DFT results

We ran RPBE//r2SCAN+rVV10 on the reaction O-AlMe2* + O → O-AlMe(CH2)* + OH (hydrogen abstraction by a radical; following O-H* + AlMe3 → O-AlMe2* + CH4; the grafted Al is bonded to one O and one OH of the surface) on α-cristobalite SiO2(101) with 4.9 single Si-OH groups per nm² (1.63 nm² supercell) (remark: not checked against measurements) and found that its surface reaction barrier from the adsorbed reactant, E_act is 0.03 eV and its E_TS relative to separated reactants is -0.38 eV. When the reaction BCl3 → BCl2* + Cl* (opening one of the surface's Si-Si bonds) on 2×1-reconstructed Si(100) with both atoms of each dimer terminated by one H apiece (surface cell area 1.18 nm²) is calculated with rev-vdW-DF2//r2SCAN+rVV10 (remark: r2SCAN+rVV10 missed its lab check on barriers), the E_TS − E_IS, with the adsorbed state as initial state (IS) is 1.72 eV and the E_TS relative to the separated reactants is 1.46 eV.